Task: estimate the r2SCAN+rVV10 result for La(HCO2)3 (R3m).
Answer: shear elastic modulus 29 GPa and Young's modulus E 77 GPa